First-principles data

r²SCAN+SOC run on dibarium silicide (010) (Pnma), 10.5 Å film (remark: doubtful: it includes the strain energy of another functional's geometry) finished: γ_surf = 0.49 J/m²